Computed values

crystal, case, theory, remark, result
a bilayer of PtSSe (S-Pt-Se from the bottom) on H-MoTe2 midway between AbA BaC and AbA CbA stacking, "sites lettered from the bottom, anions in capitals, strained to a common lattice", LDA, not checked against measurements, "relative energy with respect to AbA BaC stacking 28.69 meV per unit cell; distance from the top atomic plane of the lower layer to the bottom atomic plane of the upper layer 3.093 angstrom; out-of-plane potential difference (top minus bottom, in vacuum) 281.0 mV"
antiparallel bilayer of PtS2 on H-MoTe2 midway between AbA BaC and AbA CbA stacking, "anion positions in capital letters, lowest plane first, strained to remove the lattice mismatch", rev-vdW-DF2 in Quantum ESPRESSO on VASP's geometries, not checked against measurements; sensitive to the choice of valence shells, relative energy with respect to AbA BaC stacking 23.02 meV per unit cell